Calculated properties

Mo<sub>2</sub>WS<sub>6</sub> [Cm], isolated sheet, 2 ML by DFT-LDA (remark: doubtful) => E<sub>vac</sub> − E<sub>CBM</sub> 4.5 eV